Task: estimate the DFT (r2SCAN) result for the 119Sn Mössbauer spectrum of La2IrSn8 in P4/mmm.
Answer: average isomer shift relative to CaSnO3 or SnO2 2.36 mm/s

Q: What does DFT (r2SCAN) give for Sn-119 Mossbauer data on orthorhombic Sn3Pd2RhScLa2 in Amm2, No. 38?
A: The average isomer shift relative to CaSnO3 or SnO2 is 1.75 mm/s.